formula, symmetry, system, theory, remark, result
LaPtNiAl, No. 160, -, LDA, -, formation energy from the elements -0.82 eV per atom
La3Y3InGa2Ge3, C2, "+3% biaxial strain in the (001) plane, other dimensions held", PET-OMat-S (machine-learned potential), -, energy difference ΔE with respect to the unstrained lattice 20.55 meV/atom; average in-plane stress (tensile positive) 3.855 GPa
Ga4NPAs2, No. 111, -, GGA-PBEsol, -, atomic volume 18.7 Å^3/atom
NbWSSe3, P3m1, at 4 GPa, optB88-vdW, -, average DOS within approximately ±0.2 eV of the Fermi level 0.475 states/eV per atom
HfAg5, No. 123, +1% equibiaxial strain in (001), HSEsol, doubtful, energy difference ΔE with respect to the unstrained lattice 1.320 meV/atom
BaCuIn3, No. 221, -, HSE, -, calculated bandgap energy 0.00 eV
In2PAs, P3m1, -, HSE, -, calculated bandgap energy 0.60 eV
HfZrO, No. 156, -, r2SCAN+D3(BJ), -, average DOS within approximately ±0.2 eV of the Fermi level 0.244 states/eV per atom; mean magnitude of the group velocity on the Fermi surface 6.244 10⁵ m/s; isotropically averaged Drude plasma energy 4.262 eV; basal-plane Drude plasma energy ħω_p 3.555 eV; c-axis Drude plasma frequency 5.404 eV; orientationally averaged ρλ figure of merit 18.53 10⁻¹⁶ Ω m²